First-principles data

| Crystal | Symmetry | Case | Method | Remark | Result |
|---|---|---|---|---|---|
| (010)-oriented cryolite-type Na3ScCl6 surface | - | 14.4 Å thin film | r2SCAN meta-GGA | - | ionization potential (IP) 7.43 eV |
| W2MoSi6 | C222 | - | DFT-LDA | doubtful: it includes the strain energy of another functional's geometry | formation enthalpy -0.43 eV per atom |
| A15 Cr3Si | - | - | r2SCAN meta-GGA | - | DOS within ~0.4 eV of EF 0.671 states/eV per atom |
| BAlAsSb | R3m | (11-20) surface, 5.8 Å film | MACE-MPA-0 (machine-learned potential) | - | E_surf 0.46 J m⁻² |
| ZrSi2 | Cmcm | (001) surface, 5.5 Å film | DFT (PBE) | doubtful: it includes the strain energy of another functional's geometry | E_surf 1.64 J m⁻² |
| (001)-oriented YP surface | Fm-3m | 11.2 Å thin film | DFT (PBEsol) | - | E_surf 0.85 J m⁻² |
| HfTiV2O8 | P1 | - | SCAN | doubtful: it includes the strain energy of another functional's geometry | formation enthalpy -3.14 eV per atom |
| ordered Hg0.5Cd0.5S | Cm | neutral Hg vacancy (site 2 of 3), supercell size: 36 atoms, reference: pure elements | r2SCAN meta-GGA | doubtful: it includes the strain energy of another functional's geometry | formation enthalpy 3.06 eV |
| PdSeO4 | C2/c | - | PW91 | - | calculated largest Eg near the Fermi energy 1.075 eV; calculated E_LUMO − E_HOMO 1.075 eV |
| Hf2Si3C5 | Cm | Ta replacing Hf (site 1 of 2), substituted fraction x = 1/6 | WC | doubtful: the moment doesn't fit the electron count, so bands are partly filled on this k-mesh | calculated largest Eg near the Fermi energy 0.301 eV; calculated E_LUMO − E_HOMO 0.000 eV |
| (010)-oriented Ga2AlAsSb2 surface | Imm2 | 8.6 Å thin film | LAK | - | ionization potential (IP) 4.84 eV |
| TaRhTe4 | - | 2D sheet | r²SCAN+rVV10 | - | work function 4.63 eV |